Calculated properties

clean GaP(110) surface, neutral O atom on P's site, A = 1.25 nm² per surface cell
functional: r2SCAN+rVV10
remark: this method missed its lab check; includes a rearrangement of the surface
energy change on moving the atom from the sixth layer to the third layer: -0.02 eV
ΔE_seg (L6 → L4), <0 favourable: -0.13 eV